First-principles data

Zr2Ir2Al3Ga (Cm)
functional: SevenNet-l3i5 (machine-learned potential)
K_0: 140 GPa

AgEuSeF, (101)-oriented slab, about 11 Å thick, with S for the outermost Se
functional: DFT-PBEsol
remark: doubtful
E_vac − E_F: 3.6 eV

InCoIrSc (F-43m), yttrium substituting for scandium, 1 in 8
functional: DFT-HSE06
average DOS within approximately ±0.4 eV of the Fermi level: 0.225 states/eV per atom

PtCoO3 (Cmmm)
functional: DFT-PBEsol
magnetization M: 0.4 μB/atom

Nb2B3(001) surface (Cmcm), 4.7 Å film
functional: optPBE-vdW
remark: doubtful
average DOS within approximately ±0.2 eV of the Fermi level: 0.448 states/eV per atom

h-Al2Ti, iron substituting for aluminum (site 3 of 3), 1 in 24
functional: DFT-PBEsol
average DOS within approximately ±0.4 eV of the Fermi level: 0.559 states/eV per atom
electron spin polarization in an energy window around E_F: -2.85 %
total spin magnetic moment of the cell: 1.788 Bohr magnetons
largest on-site spin moment: 1.788 Bohr magnetons

Ni5Cu3Ru (Imm2)
functional: PBEsol+DMFT
calculated E_g: 0.0 eV

lead zirconate titanate 50/50 (Pb2ZrTiO6) (Cm), antimony substituting for zirconium, 1 in 4
functional: r2SCAN+SOC
remark: doubtful: it includes the strain energy of another functional's geometry
substitution energy E_sub: 7.8 eV

SnMn2F6(11-20) surface (P-31m), 11.1 Å film
functional: DFT (LDA)
largest on-site spin moment: 4.850 Bohr magnetons

Ti2AlC (R-3m), neutral Al-on-Ti antisite, 28-atom cell, from the pure elements
functional: DFT-r2SCAN
formation enthalpy: 1.7 eV

GaMg2(10-10) surface (P-62m), 4.7 Å film
functional: DFT-r2SCAN
E_vac − E_F: 4.1 eV

Ni2LaMgP2 (P-3m1)
functional: PET-OMat-S (machine-learned potential)
remark: without LO-TO splitting
highest Γ-point phonon frequency: 312 cm-1

PbPdF6 (R-3m), neutral hydrogen interstitial defect, 32-atom cell
functional: DFT-r2SCAN
total spin magnetic moment of the cell: 1 Bohr magnetons
largest on-site spin moment: 0.640 Bohr magnetons

KHg2AlS4 (I222), neutral K interstitial, 32-atom cell
functional: DFT-r2SCAN
max. displacement of host atoms: 0.470 angstrom

ScZnRhO4 (Imma), Ru substituting for Rh, 1 in 4
functional: DFT (LDA)
remark: doubtful: it includes the strain energy of another functional's geometry
substitution energy E_sub: 0.4 eV

CuPt6Sb (P4/mmm), rhodium substituting for platinum (next to 4 Cu and 8 Pt), 1 in 24
functional: DFT-r2SCAN
substitution energy E_sub: 0.3 eV